compound, space group, functional, result
Rb2Hg2Bi, Immm, r2SCAN+rVV10, EFG Vzz (Rb) -1.30 ×10²¹ V/m²; asymmetry parameter of the electric field gradient at Rb 0.78; absolute value of the nuclear quadrupole coupling constant of rubidium 4.20 MHz; highest-frequency Rb NQR line 2.31 MHz; EFG Vzz (Bi) -50.0 ×10²¹ V/m²; asymmetry parameter of the electric field gradient at Bi 0.49
Ba2LaCu3O6, P4/mmm, r2SCAN+U, number of 3d electrons per copper atom in filled states 9.4; DOS-weighted average of E − E_VBM over occupied Cu 3d states -3.48 eV; number of 2p electrons per oxygen atom in filled states 5.1; DOS-weighted average of E − E_VBM over occupied O 2p states -2.50 eV
Hf3ZrCo2, Fmm2, DFT-r2SCAN, ρλ figure of merit along the worst transport axis 21.6 ×10⁻¹⁶ Ω m²
Sc2ZrRu3Ge3, Amm2, DFT-r2SCAN, "plasma frequency ωp 3.48 eV; rms electron group velocity at EF 4.49 ×10⁵ m/s; product of electrical resistivity ρ and carrier mean free path λ 19.2 ×10⁻¹⁶ Ω m²; ħω_p,min 1.17 eV; ωp,max 5.71 eV; resistivity–mean free path product along the best axis 7.38 ×10⁻¹⁶ Ω m²"